Calculated properties

crystal	space group	method	volume [Å³ per atom]
GaAl2PSb2	Cm	DFT (PBEsol)	26